Calculations on melt-quenched amorphous Si64N36 (ρ = 2.362 g/cm³) with r²SCAN (remark: a learned potential made the glass) yield a static dielectric constant ε0 of 10.9.
With r²SCAN, we obtain for melt-quenched amorphous Hf0.77Al0.12La0.11O1.279N0.404 (remark: a learned potential made the glass) a static dielectric constant ε0 of 20.6.
With r²SCAN, we obtain for melt-quenched amorphous 63.9SiO2–25.9Al2O3–10.2B2O3 (mol%) (remark: a learned potential made the glass) a static dielectric constant ε0 of 4.94.
Calculations on amorphous Si68Zr20Al7Sr5 oxide with r²SCAN (remark: a learned potential made the glass) yield a static dielectric constant ε0 of 6.68.
With r²SCAN, we obtain for melt-quenched amorphous Hf0.58La0.28Al0.14O1.534N0.17 (remark: a learned potential made the glass) a static dielectric constant ε0 of 20.3.
Calculations on amorphous La39Sc34Hf27 oxide with r²SCAN (remark: a learned potential made the glass) yield a static dielectric constant ε0 of 24.2.
Calculations on melt-quenched amorphous As28Se72 with r²SCAN (remark: a learned potential made the glass) yield a static dielectric constant ε0 of 9.96.
With r²SCAN, we obtain for melt-quenched amorphous 96.4HfO2–3.6Ta2O5 (mol%) (remark: a learned potential made the glass) a static dielectric constant ε0 of 20.4.
With r²SCAN, we obtain for melt-quenched amorphous 69.1SiO2–24.5BaO–6.4Al2O3 (mol%) (remark: a learned potential made the glass) a static dielectric constant ε0 of 7.12.
Calculations on amorphous Ta57Ti23Zr20 oxide with r²SCAN (remark: a learned potential made the glass) yield a static dielectric constant ε0 of 23.4.
With r²SCAN, we obtain for melt-quenched amorphous 92SiO2–8ZnO (mol%) (remark: a learned potential made the glass) a static dielectric constant ε0 of 4.38.
Calculations on melt-quenched amorphous 69.1HfO2–14.4SiO2–13.4BaO–3.1Al2O3 (mol%) with r²SCAN (remark: a learned potential made the glass) yield a static dielectric constant ε0 of 14.7.
With r²SCAN, we obtain for melt-quenched amorphous 76Ta2O5–24Al2O3 (mol%) (remark: a learned potential made the glass) a static dielectric constant ε0 of 15.5.
With r²SCAN, we obtain for melt-quenched amorphous 62.6In2O3–24.3Ga2O3–13.1HfO2 (mol%) (remark: a learned potential made the glass) a static dielectric constant ε0 of 16.2.
Calculations on amorphous Sn67In25Ga8 oxide with r²SCAN (remark: a learned potential made the glass) yield a static dielectric constant ε0 of 16.1.
Calculations on amorphous In93Sn7 oxide with r²SCAN (remark: a learned potential made the glass) yield a static dielectric constant ε0 of 15.9.
With r²SCAN, we obtain for amorphous Ta68Ba21Bi11 oxide (remark: a learned potential made the glass) a static dielectric constant ε0 of 19.6.
Calculations on melt-quenched amorphous 94.2HfO2–5.8Nb2O5 (mol%) with r²SCAN (remark: a learned potential made the glass) yield a static dielectric constant ε0 of 21.1.
With r²SCAN, we obtain for melt-quenched amorphous 50.4Nb2O5–17.6Ta2O5–31.9TiO2 (mol%) (remark: a learned potential made the glass) a static dielectric constant ε0 of 21.8.
Calculations on melt-quenched amorphous 52.6SiO2–32.6CaO–5.3Na2O–9.5MgO (mol%) with r²SCAN (remark: a learned potential made the glass) yield a static dielectric constant ε0 of 8.01.
Calculations on melt-quenched amorphous 65.3SiO2–29.5BaO–5.3La2O3 (mol%) with r²SCAN (remark: a learned potential made the glass) yield a static dielectric constant ε0 of 9.49.
With r²SCAN, we obtain for melt-quenched amorphous 70HfO2–18BaO–12TiO2 (mol%) (remark: a learned potential made the glass) a static dielectric constant ε0 of 18.4.
Calculations on melt-quenched amorphous 83ZrO2–11.1Nb2O5–5.8Ta2O5 (mol%) with r²SCAN (remark: a learned potential made the glass) yield a static dielectric constant ε0 of 23.5.
With r²SCAN, we obtain for melt-quenched amorphous 41.4SnO2–40.2ZnO–18.3Al2O3 (mol%) (remark: a learned potential made the glass) a static dielectric constant ε0 of 13.3.
Calculations on amorphous La64Hf36 oxide with r²SCAN (remark: a learned potential made the glass) yield a static dielectric constant ε0 of 24.2.
With r²SCAN, we obtain for melt-quenched amorphous As44Sb17Si9Se30 (remark: a learned potential made the glass) a static dielectric constant ε0 of 16.2.
Calculations on amorphous Hf45Ti39Zr16 oxide with r²SCAN (remark: a learned potential made the glass) yield a static dielectric constant ε0 of 21.9.
Calculations on melt-quenched amorphous 65.3SiO2–31.1MgO–3.6B2O3 (mol%) with r²SCAN (remark: a learned potential made the glass) yield a static dielectric constant ε0 of 5.70.
With r²SCAN, we obtain for melt-quenched amorphous 78.7ZnO–14.9SnO2–6.4In2O3 (mol%) (remark: a learned potential made the glass) a static dielectric constant ε0 of 13.4.
Calculations on melt-quenched amorphous Ge23Sb23Se54 with r²SCAN (remark: a learned potential made the glass) yield a static dielectric constant ε0 of 20.3.
Calculations on melt-quenched amorphous 30.4La2O3–55.1TiO2–14.5Al2O3 (mol%) with r²SCAN (remark: a learned potential made the glass) yield a static dielectric constant ε0 of 20.4.
With r²SCAN, we obtain for melt-quenched amorphous 37.6B2O3–58.2SiO2–4.3P2O5 (mol%) (remark: a learned potential made the glass) a static dielectric constant ε0 of 3.69.